YInSc2AlGaN6 in C2
functional: PBE
mean distance from Ga to its 6 nearest neighbours: 2.256 Å

WZ aluminum arsenide, (11$\bar{2}$0) facet, thickness t = 6.0 Å
functional: RPBE
ionization potential: 5.24 eV
experiment: AlAs (F-43m): ionisation energy = 6 eV

AsGa$_6$P$_5$ in Pmm2, $\mathrm{As_{P}}^{0}$ (site 2 of 3), 24-atom supercell, elemental reference states
functional: PBEsol
remark: doubtful: it includes the strain energy of another functional's geometry
defect formation energy: 0.16 eV

H$_3$Mg$_3$N in Pm$\bar{3}$m, $\mathrm{V_{H}}^{0}$, 56-atom supercell
functional: r2SCAN+D3(BJ)
largest spin moment on one atom: 0.028 μB

Bi$_2$Sb$_4$Te$_9$ in P$\bar{1}$, $\mathrm{Se_{Te}}$ (site 3 of 5), substitution level 1/18
functional: HSEsol
calculated widest gap near the Fermi level: 0.294 eV
calculated gap between filled and empty levels: 0.294 eV

vulcanite copper monotelluride in Pmmn
functional: r2SCAN+D3(BJ)
density of states within about 0.4 eV of the Fermi level: 0.348 states/eV per atom

willemite-II silicon nitride, $\mathrm{B_{Si}}$, substitution level 1/12
functional: HSE03
calculated widest gap near the Fermi level: 4.557 eV
calculated gap between filled and empty levels: 0.000 eV
net spin moment of the cell: 1 μB
largest spin moment on one atom: 0.088 μB
experiment: undoped Si3N4 (amorphous): band gap = 5.0 eV (approximate value)

GeSiZr in Fdd2, (010) facet, thickness t = 11.4 Å
functional: LDA
remark: doubtful: it includes the strain energy of another functional's geometry
surface energy: 1.87 J/m²

HZO (HfZrO$_4$) in Pmmn, (100) facet, thickness t = 7.2 Å
functional: HSE06@PBE
electron affinity: 1.69 eV

hafnium disulfide (HfS$_2$), $\mathrm{S_{Hf}}^{0}$ in a sheet, 36-atom supercell
functional: LDA
remark: doubtful
electron affinity: 5.22 eV

BiNaP$_2$Se$_6$ in P2$_1$
functional: HSE06+D3(BJ)
calculated band gap: 2.45 eV

α-AlHO$_2$, (010) facet, thickness t = 7.1 Å
functional: PBEsol
surface energy: 1.84 J/m²
experiment: AlHO2 (boehmite, Cmcm): mean surface energy = 0.5 J/m²

SnO2 in I-42d, (110) surface, 6.2 Å film
functional: HSE06@PBE
ionization potential: 9.01 eV
experiment: SnO2 (P42/mnm): ionisation energy = 7.9 eV (valence band maximum relative to vacuum)

Al$_{10}$Ni$_3$Rh$_2$ in P4/mmm, $\mathrm{V_{Al}}^{0}$ (next to 6 Al and 4 Ni), 30-atom supercell, elemental reference states
functional: PW91
remark: doubtful: it includes the strain energy of another functional's geometry
defect formation energy: 1.18 eV

HgSe$_2$Sn in Cm
functional: PBE+D3(BJ)
mean spacing of the layers: 4.352 Å

CoFe$_4$Ni$_5$Ru$_2$ in I4mm
functional: PBEsol
volume: 11.2 Å³ per atom

GeTe$_4$Zr in Cmc2$_1$, $\mathrm{Sb_{Te}}$ (site 1 of 4), substitution level 1/24
functional: PET-OMAD-S+D3(BJ) (machine-learned potential)
substitution energy: 0.73 eV

SiGe7 in Pmm2
functional: vdW-DF
calculated gap between filled and empty levels: 0.016 eV

I$_8$Pb$_3$Sn in P$\bar{3}$m1
functional: PBE+D3(BJ)
energy of formation: -0.91 eV per atom

AuCo$_2$NiSn$_4$ in P2/m
functional: PBEsol
density: 9.881 g/cm³
mean distance to the nearest neighbour: 2.553 Å
lattice constant a: 5.182 Å
lattice constant b: 3.889 Å
lattice constant c: 7.076 Å
β of the conventional cell: 91.02 °

indium oxide (In$_2$O$_3$) in C2/c, (001) facet, thickness t = 7.9 Å
functional: PBEsol
mean distance to the nearest neighbour: 2.032 Å
distance between the film's outermost nuclei: 6.928 Å
shortest distance between two atoms: 1.937 Å

FeCoPt6Ni4 in I4/mmm
functional: MACE-MPA-0 (machine-learned potential)
transverse speed of sound in a polycrystal: 2.350 km/s
elastic Debye temperature: 328.7 K

Ge$_3$SSe$_3$Sn in R3m
functional: rev-vdW-DF2
volume: 23.4 Å³ per atom

Sr2TiReO6 in Fm-3m, Ca substituting for Sr, 1 in 8
functional: PBEsol
density of states within about 0.4 eV of the Fermi level: 0.361 states/eV per atom
spin polarisation near the Fermi level: 14.89 %
net spin moment of the cell: 5.218 μB
largest spin moment on one atom: 0.937 μB